{"formula": "CH3CH2CH2 adsorbed on Al-terminated γ-TiAl(110)", "xc": "rev-vdW-DF2", "d(C_ads–Al_surf), shortest [Å]": 2.01, "internal C-C bond length of the adsorbate [Å]": 1.53}
{"formula": "rearranged, initially bare monoclinic HfO2(001) surface in which 0.9 O atoms per nm² have each been replaced by 2 Cl", "case": "simulation cell with a 1.05 nm² cross-section parallel to the surface", "xc": "r2SCAN+rVV10", "modification-induced vacuum level shift, measured against the potential deep inside the slab [eV]": 0.33}